DFT results

Q: What does r²SCAN give for Au3Br3Cs3KRb2 (space group Cm)?
A: The electron band mass is 0.43 m_0.

Task: estimate the HSE result for MgHg4S5 (space group R3m).
Answer: electron band mass 0.09 m_0

Task: estimate the GGA-PBEsol result for Sr2PdPtO6 (space group P312) (remark: doubtful).
Answer: electron band mass 1.65 m_0

Q: What does GGA-PBEsol give for ordered Sc0.2Al0.4Ga0.4N (space group R3m) (remark: doubtful)?
A: The electron band mass is 1.00 m_0.

Task: estimate the GGA-PBEsol result for ordered Mg0.8Zn0.2S (space group R3m).
Answer: electron band mass 0.23 m_0

Q: What does rev-vdW-DF2 give for AgLu3O6 (space group P-1)?
A: The electron band mass is 1.27 m_0.

Task: estimate the GGA-PBEsol result for AlGa2O6Rb3 (space group C2/m).
Answer: electron band mass 0.31 m_0

Q: What does TASK give for ordered CdS0.5Se0.25Te0.25 (space group Amm2)?
A: The electron band mass is 0.17 m_0.